Calculated properties

Calculations on an In atom (bonded to 5 O at 2.07 to 2.27 Å) in amorphous In-Ga-Zn-O (In:Ga:Zn = 10:1:1) (quenched structure 5, no defects) with r2SCAN with semicore states (remark: such values missed their lab check, which had only other elements; a learned potential made the glass) yield a C_Q(¹¹⁵In) of 224 MHz. With r2SCAN, we obtain for an In atom (bonded to 7 O; 2.60 Å from the defect) at interstitial H (charge -1; as a hydroxyl; nearest metals Zn at 2.2 Å, In at 2.4 Å, In at 2.6 Å, In at 2.8 Å and Ga at 3.3 Å) in amorphous In-Ga-Zn oxide (In:Ga:Zn = 2:3:1) (remark: such values missed their lab check, which had only other elements; a learned potential made the glass; metals trap two of the electrons, and in HSE06 such forms are almost never as stable as charge +1) a C_Q(¹¹⁵In) of 192 MHz and a ηQ of 0.73. Calculations on an In atom (bonded to 5 O at 2.08 to 2.29 Å) in amorphous In-Ga-Zn-O (In:Ga:Zn = 1:4:1) (quenched structure 5, no defects) with r2SCAN with semicore states (remark: such values missed their lab check, which had only other elements; a learned potential made the glass) yield a C_Q(¹¹⁵In) of -296 MHz. With r2SCAN with semicore states, we obtain for an In atom (bonded to 6 O at 2.05 to 2.32 Å) in amorphous In-Ga-O with In:Ga = 2:1 (quenched structure 4, no defects) (remark: such values missed their lab check, which had only other elements; a learned potential made the glass) a C_Q(¹¹⁵In) of -209 MHz. With HSE06 on r2SCAN geometries, we obtain for an In atom (with a share of the trapped electrons; neighbours O at 2.15, 2.31 and 2.47 Å; nearest metal In at 2.91 Å; 2.2 Å from the defect) at an O vacancy holding one H (charge -1; as H on metal; the missing O was bonded to 4 In; nearest metals In at 2.0 Å, In at 2.2 Å, In at 2.3 Å, In at 2.4 Å and Zn at 3.3 Å) in amorphous In-Zn-O with In:Zn = 5:1 (remark: such values missed their lab check, which had only other elements; a learned potential made the glass; it may ionize in a larger cell; metals trap two of the electrons, and in HSE06 such forms are almost never as stable as charge +1) a C_Q(¹¹⁵In) of -365 MHz and a ηQ of 0.54. Calculations on an In atom (bonded to 5 O; 2.67 Å from the defect) at an O vacancy (charge 0; the missing O was bonded to 3 In and 1 Zn; nearest metals In at 1.7 Å, In at 2.2 Å, Zn at 2.3 Å, In at 2.7 Å and Zn at 3.4 Å) in amorphous In-Zn oxide (In:Zn = 2:1) with LAK on r2SCAN geometries (remark: such values missed their lab check, which had only other elements; a learned potential made the glass; it may ionize in a larger cell) yield a C_Q(¹¹⁵In) of 211 MHz. Calculations on an In atom (bonded to 6 O at 2.09 to 2.40 Å) in amorphous In-Ga-Zn-O (In:Ga:Zn = 5:1:6) (quenched structure 7, no defects) with r2SCAN with semicore states (remark: such values missed their lab check, which had only other elements; a learned potential made the glass) yield a C_Q(¹¹⁵In) of -133 MHz. Calculations on an In atom (bonded to 5 O at 2.06 to 2.36 Å) in amorphous In2O3 (defect-free, quenched sample 6) with r2SCAN with semicore states (remark: such values missed their lab check, which had only other elements; a learned potential made the glass) yield a C_Q(¹¹⁵In) of -324 MHz. With LAK on r2SCAN geometries, we obtain for an In atom (bonded to 5 O; to 6 O without the defect; 2.35 Å from the defect) at an O vacancy (charge +2; the missing O was bonded to 3 In; nearest metals In at 2.3 Å, In at 2.4 Å, In at 2.5 Å, Zn at 3.2 Å and In at 3.4 Å) in amorphous In-Ga-Zn-O (In:Ga:Zn = 2:1:2) (remark: such values missed their lab check, which had only other elements; a learned potential made the glass; includes a lasting rearrangement of the glass) a C_Q(¹¹⁵In) of 138 MHz. Calculations on an In atom (neighbours O at 2.14, 2.18, 2.19, 2.41 and 2.43 Å; H at 1.78 Å; nearest metal Ga at 3.20 Å; 1.78 Å from the defect) at an O vacancy holding one H (charge -1; as H on metal; the missing O was bonded to 1 In, 1 Ga and 1 Zn; nearest metals Zn at 1.7 Å, In at 2.0 Å, Ga at 2.6 Å, Ga at 3.4 Å and Ga at 3.6 Å) in InGaZnO₄ quenched into the amorphous state at 3 K ps⁻¹ with HSE06 on r2SCAN geometries (remark: such values missed their lab check, which had only other elements; a learned potential made the glass; metals trap two of the electrons, and in HSE06 such forms are almost never as stable as charge +1) yield a C_Q(¹¹⁵In) of -371 MHz and a ηQ of 0.17. With LAK on r2SCAN geometries, we obtain for an In atom (with a share of the trapped electrons; neighbours O at 2.09, 2.15, 2.22 and 2.27 Å; nearest metal Zn at 2.61 Å; 2.78 Å from the defect) at interstitial H (charge -1; as a hydroxyl; nearest metals Zn at 2.3 Å, Zn at 2.5 Å, Zn at 2.5 Å, Zn at 2.5 Å and In at 2.8 Å) in amorphous In-Zn-O with In:Zn = 1:5 (remark: such values missed their lab check, which had only other elements; a learned potential made the glass; it may ionize in a larger cell; metals trap two of the electrons, and in HSE06 such forms are almost never as stable as charge +1; includes a lasting rearrangement of the glass; the sign means little, as η is near 1) a C_Q(¹¹⁵In) of -154 MHz and a ηQ of 0.75. Calculations on an In atom (bonded to 5 O; 3.82 Å from the defect) at an O vacancy holding one H (charge +1; as H on metal; the missing O was bonded to 4 In; nearest metals In at 2.1 Å, In at 2.2 Å, In at 2.3 Å, In at 2.8 Å and In at 3.8 Å) in amorphous In-Ga-Zn-O (In:Ga:Zn = 4:1:1) with HSE06 on r2SCAN geometries (remark: such values missed their lab check, which had only other elements; a learned potential made the glass) yield a C_Q(¹¹⁵In) of 283 MHz. With r2SCAN with semicore states, we obtain for an In atom (bonded to 6 O at 2.10 to 2.52 Å) in amorphous In-Ga-Zn-O (In:Ga:Zn = 3:2:1) (quenched structure 7, no defects) (remark: such values missed their lab check, which had only other elements; a learned potential made the glass; the sign means little, as η is near 1) a C_Q(¹¹⁵In) of -221 MHz. Calculations on an In atom (bonded to 6 O at 2.09 to 2.37 Å) (the higher in coupling of 2 such) in amorphous In-Ga-Zn-O (In:Ga:Zn = 3:1:1) (quenched structure 6, no defects) with r2SCAN with semicore states (remark: such values missed their lab check, which had only other elements; a learned potential made the glass) yield a C_Q(¹¹⁵In) of 242 MHz. With r2SCAN, we obtain for an In atom (bonded to 6 O; 2.80 Å from the defect) at interstitial H (charge +1; as a hydroxyl; nearest metals Ga at 2.4 Å, Ga at 2.5 Å, In at 2.5 Å, Ga at 2.6 Å and In at 2.8 Å) in amorphous In-Ga-O with In:Ga = 1:2 (remark: such values missed their lab check, which had only other elements; a learned potential made the glass) a C_Q(¹¹⁵In) of 235 MHz and a ηQ of 0.45. With r2SCAN, we obtain for an In atom (with a share of the trapped electrons; neighbours O at 2.10, 2.15 and 2.24 Å; nearest metal In at 2.95 Å; 3.26 Å from the defect) at interstitial H (charge -1; as a hydroxyl; nearest metals Ga at 2.3 Å, In at 2.7 Å, In at 2.8 Å, In at 2.9 Å and In at 3.1 Å) in amorphous In-Ga-O with In:Ga = 3:1 (remark: such values missed their lab check, which had only other elements; a learned potential made the glass; metals trap two of the electrons, and in HSE06 such forms are almost never as stable as charge +1; includes a lasting rearrangement of the glass) a C_Q(¹¹⁵In) of -273 MHz and a ηQ of 0.86.